| formula | method | result |
|---|---|---|
| Li$_{3}$N(10$\bar{1}$0) covered by MnPt(110) | r²SCAN+rVV10 | shortest interatomic distance across the interface 2.14 Å; interfacial dipole shift 2.98 eV |
| Ta$_{5}$N$_{6}$(10$\bar{1}$0) covered by Li(100) | r²SCAN+rVV10 | work of separation 2.65 J/m2; shortest interatomic distance across the interface 1.90 Å; contact potential difference Φ(film) − Φ(substrate) -1.02 eV |
| In$_{2}$O$_{3}$(110) (bixbyite type)/W(110) interface | r²SCAN+rVV10 | equilibrium interfacial distance d$_{0}$ 1.31 Å |
| BiITe/PtSeS van der Waals heterostructure | r²SCAN+rVV10 | E$_{b}$ 13.4 meV/Å²; interlayer distance d 3.45 Å; dipole-induced potential step at the interface -0.195 eV |